Br6K5Li [C2/m] by r2SCAN+rVV10 → volume 32.5 Å³/atom
IrMgNiSn [F-43m], Mössbauer hyperfine parameters of 193Ir by r2SCAN → isomer shift against Ir metal (Ir) -0.16 mm/s, quadrupole splitting (Ir) 0.00 mm/s
Al4Au4Ca3 [Immm] by r2SCAN → plasma frequency 4.30 eV, rms Fermi velocity 5.91 ×10⁵ m/s, resistivity times mean free path 18.0 ×10⁻¹⁶ Ω m², lowest plasma frequency 3.91 eV, highest plasma frequency 4.69 eV, resistivity times mean free path along best axis 15.8 ×10⁻¹⁶ Ω m²
Ga6In2Mg [P6/mmm] by r2SCAN → field gradient Vzz (Mg) -0.56 ×10²¹ V/m², field gradient's asymmetry (Mg) 0.00, quadrupole coupling size (Mg) 2.69 MHz, highest NQR line (Mg) 0.808 MHz, field gradient Vzz (In) -2.07 ×10²¹ V/m², field gradient's asymmetry (In) 0.00
Pd2Si3 [P63/mmc] by r2SCAN → unscreened plasma energy of free electrons 6.47 eV, least unscreened plasma energy over polarisations 5.92 eV, lowest plasmon 18.38 eV, sunlight absorbed by an opaque piece 39 %, daylight through a 10 nm film 32 %, width of hyperbolic range 0.00 eV
F6InRu [C2/m] by r2SCAN+rVV10 → mean Bader basin volume (In) 11.4 Å³, mean Bader basin volume (Ru) 12.3 Å³, mean Bader basin volume (F) 13.5 Å³
B2C2La [P4/mbm] by r2SCAN → wavelength (dip in reflectance) 740 nm, reflectance (dip in reflectance) 21 %
C8H12Br4 [P21/c] by r2SCAN+rVV10 → energy above hull 98 meV/atom, cohesive energy 4.08 eV/atom, density 2.52 g/cm³
CuF20Sb2Xe4 [I-4] by r2SCAN+U+rVV10 → site moments (Cu) 0.80 μB
O6Sr2TiV [C2/m] by r2SCAN+U → volume 11.7 Å³/atom
AsFr2I6Rb [Fm-3m] by r2SCAN+rVV10 shifted to the HSE06 gap → refractive index at long wavelengths 2.13, electronic permittivity 4.52, refractive index at 589 nm 2.30, Abbe number 7.3, onset of direct absorption at 1 per μm 3.07 eV, calculated onset above band gap 0.00 eV
BiSc2Te [R-3m] by r2SCAN+rVV10 (remark: metallic, and in good metals electrons carry most of the heat) → bulk over shear modulus 1.73, longitudinal sound speed 4.17 km/s, transverse sound speed 2.38 km/s, mean sound speed 2.65 km/s, Debye temperature 266 K, minimum lattice thermal conductivity 0.57 W/(m K)
AgO8ScSe2 [R-3] by r2SCAN → electron density of states mass 0.51 m_e, effective density of conduction states at 300 K 9e+18 per cm³, distance to the next conduction band 1.65 eV, hole mass 4.1 m_e, hole density of states mass 13 m_e, effective density of valence states at 300 K 1.1e+21 per cm³
Ba5Bi2Sn [Pnma] by r2SCAN with spin–orbit coupling → valence spin splitting 0.00 meV, valence spin splitting coefficient α 0.00 eV Å, conduction spin splitting 0.00 meV, conduction spin splitting coefficient α 0.00 eV Å
CoMnAsO6 [C2/c] by r2SCAN+U → distance to the next valence band of its spin 0.03 eV
BrSeZn [P2/m] by r2SCAN → r2SCAN gap without the coupling 1.87 eV